Crystal  Functional  Net moment [μB/atom]
tetragonal pentavanadium trisilicide  r²SCAN  0.00